Simulation summary

formula, space group, system, method, remark, result
RuSi, "Pm-3m, #221", "self-supporting film (orientation (111), thickness 0.42 nm), atomic layers: 5, termination: Si on both faces", PBEsol on rescaled r2SCAN geometries, this method missed its lab check on elements' work functions, workfunction ϕ 5.16 eV
Si, "Fd-3m, #227", "substitutional Tl on the Si site at the (111) intrinsic stacking fault, q = -1, with respect to the same defect in the bulk", HSE06 on r2SCAN geometries (VASP), not checked against measurements, "site energy ΔE in a hexagonal (ABA) stacking environment, 0.4 Å from the central plane of the planar defect -0.113 eV; site energy ΔE in a hexagonal (ABA) stacking environment, 2.8 Å from the central plane of the planar defect -0.080 eV"
amorphous In-Ga-Zn-O (In:Ga:Zn = 2:2:1), -, "O atom (bonded to 1 In and 2 Ga; 2.60 Å from the defect) at interstitial H (charge -1; as H on metal; nearest metals Ga at 1.5 Å, Ga at 2.5 Å, In at 2.6 Å, In at 3.0 Å and In at 3.1 Å)", HSE06 on r2SCAN geometries, such values missed their lab check; a learned potential made the glass; usually not the lowest form at this charge; includes a lasting rearrangement of the glass, ¹⁷O NMR quadrupolar coupling parameter C_Q 4.97 MHz
reaction Cu(hfac)(vtms)* → Cu(CF3C(O)CC(CF3)O)(vtms)* + H* on Al-terminated θ-CuAl2(001) precovered with 15.9 Al per nm², -, "1.83 nm² cell, hfac: hexafluoroacetylacetonate, vtms: vinyltrimethylsilane, SiC5H12", harmonic transition-state theory on optB88-vdW//rev-vdW-DF2, "the same calculation in rev-vdW-DF2 missed its lab check on clean surfaces' barriers; the surface itself rearranges; a bond is so stretched that an adsorbate may be little more than its pieces; an adsorbed state may be short-lived; it may split as it lands; the barrier may be far too high, as the path may not begin at the reactant's lowest pose; may be too fast, as any rise to the separated fragments isn't counted", log₁₀ of the forward rate constant kf (s⁻¹) at 200 °C -12.9; log₁₀ of the forward rate constant kf (s⁻¹) at 300 °C -8.2; log₁₀ of the forward rate constant kf (s⁻¹) at 400 °C -4.9
decomposition of chemisorbed or physisorbed Ti(NH2)Cl3 to surface-bound Ti(NH)Cl3 and H on N/Ti-terminated TiN(100), -, -, harmonic transition-state theory on optB88-vdW//rev-vdW-DF2, the same calculation in rev-vdW-DF2 missed its lab check on barriers, log₁₀ of the forward rate constant kf (s⁻¹) at 200 °C -1.0; log₁₀ of the forward rate constant kf (s⁻¹) at 300 °C 1.4; log₁₀ of the forward rate constant kf (s⁻¹) at 400 °C 3.1; log10 of the backward rate constant in site⁻¹ s⁻¹ at 300 °C and unit coverages 6.4
perovskite cell of 8 BaTiO3 units with 3 of its barium atoms replaced by calcium, -, "one SQS supercell at zero stress, Pmm2 symmetry, apc ≤ bpc ≤ cpc", r2SCAN+rVV10, "not checked against measurements; the perovskite cell's tilts and polarity may come from its cation order; the cell is polar, so this may be a frozen ferroelectric's response; includes local shifts around the defects", ionic contribution to the polarization based on formal charges 32.5 μC/cm²
"initially bare Si0.5Ge0.5(100), with buckled dimers (p(2×2)), after adsorbing 13.1 Br per nm²", -, "removal of one surface atom as SiBr4(g), periodic surface cell, 1.23 nm² in area", RPBE//r2SCAN+rVV10, "not checked against measurements; a rebuilt layer, which a real surface needn't reach; an upper bound; one random arrangement of the alloy", "ΔE_rem (minimum over sites found, any ligands supplied by the surface) -1.34 eV"
amorphous carbon-doped silicon oxide (SiCOH) with a methyl/Si molar ratio of one third (represented by Si30C10O55H30), -, "reaction Si-CH3 + H2O → Si-OH + CH4 of one molecule with one Si-CH3 bond, transition state of attack on Si bonded to 3 O and 1 C, at one 1.83 Å bond chosen for a low-energy TS, the leaving C linked to 3 H and 1 Si with angles of 109°, 111° and 113° to that bond", r2SCAN+rVV10, the glass is a bond-switching model, atoms-in-molecules (AIM) charge on the Si undergoing attack 3.20 e; net Bader charge on the departing C -0.64 e; net atomic charge of the molecule's O from Bader analysis -1.41 e; AIM charge on the hydrogen atom being transferred 0.56 e